According to LDA, a (10-10) film of Re3Co (about 9 Å thick, with Mo for the outermost Re) has a vacuum work function of 4.5 eV.
At the r2SCAN level, an iron trigallide(001) slab in P4₂/mnm, #136 (thickness t = 6.6 Å) (remark: doubtful) shows a vacuum work function of 4.4 eV.